First-principles data

formula & system & method & remark & result \\
\hline
polar orthorhombic (Pca21) ZrO2 with Ca on 6.25% of the cation sites and compensating vacancies on 3.12% of the O sites & (001) film at 0% biaxial strain, one quasi-random Zr30Ca2O62 cell, lowest unconstrained path found for polarization reversal in 32 formula units & DFT (PBEsol) & not checked against measurements; the polar phase is strongly distorted & switching barrier 56.1 meV per formula unit \\
one Au atom adsorbed on the Ti(0001) slab with an applied equibiaxial tensile strain of 3% & - & RPBE & the same calculation in r2SCAN+rVV10 missed its lab check on metal adatoms & adsorption energy from the free atom (negative if bound) -3.641 eV \\
diffusion of the pair of substitutional Cu and a vacancy on Ni sites along the Σ7 (321)[-111] symmetric tilt grain boundary in CsCl-type NiAl & - & DFT (PBEsol) & not checked against measurements & segregation energy from the same defect in bulk NiAl (negative if bound) -0.33 eV \\
a-In-Ga-O (cation ratio In:Ga = 1:5) & In atom (bonded to 6 O at 2.12 to 2.30 Å), defect-free, quenched sample 8 & r2SCAN with semicore states & such values missed their lab check, which had only other elements; a learned potential made the glass; the sign means little, as η is near 1 & quadrupole coupling C_Q of ¹¹⁵In 211 MHz \\